formula, symmetry, case, theory, formation energy [eV/atom], experiment
Y5Pd14, C2/m, -, r2SCAN meta-GGA, -0.85, -
BaAgAsS3, P213, -, r2SCAN meta-GGA, -0.98, -
Mg4Se3S, Cmmm, -, r²SCAN+rVV10, -1.52, -
TaMoN2, P-6m2, -, r2SCAN meta-GGA, -0.84, -
PbNiO2, Imma, -, r2SCAN meta-GGA, -1.09, -
Sr3P2H4, C2/m, -, r²SCAN+rVV10, -0.81, -
Lu9V6C14, C2/m, -, r2SCAN meta-GGA, -0.56, -
Rb4AsBr3, P2_1, -, r²SCAN+rVV10, -1.61, -
Cd7InP16, P1, spin-paired calculation, r²SCANh, -0.18, -
Ni9Pt, Cmmm, -, r2SCAN meta-GGA, -0.03, "Pt0.1Ni0.9 (alloy, Fm-3m): formation enthalpy -2.72 kJ/mol (298 K, solid solution, from solid Pt and Ni)"
Cs3GaSe3, C2/m, -, r²SCANh, -1.32, -
ordered Mg0.5Cd0.5S, R-3m, -, r²SCAN+rVV10, -1.20, -
Sc4Ir3Tl2, I4/mmm, -, r2SCAN meta-GGA, -0.79, -
KNi5InN2, P4/mmm, -, r2SCAN meta-GGA, -0.06, -
In7Ga8Al16SbO48, P2, -, HSE06 hybrid DFT, -2.36, -
MAX-phase Hf2GeC, -, -, r2SCAN meta-GGA, -0.89, -
Mo8Re4CdSb2, I4/mmm, -, r2SCAN meta-GGA, 0.09, -
MgMoO4, Cmcm, -, r2SCAN meta-GGA, -2.48, MgMoO4 (C2/m): formation enthalpy -329.9 kcal/mol (298 K)
BeSiO3, Ibam, -, PBE0, -2.89, -
Co27Ag20Ge25Si, P-62m, -, r2SCAN meta-GGA, -0.01, -
tantalum(IV) selenide, R-3m, -, r²SCAN+rVV10, -0.92, -
Li3Ta8Ir8Al3Sn5, Pmm2, -, r2SCAN meta-GGA, -0.68, -
CsInSb, C2/m, -, r²SCAN+rVV10, -0.52, -
Co3Cu5C, P-3m1, -, r2SCAN meta-GGA, 0.11, -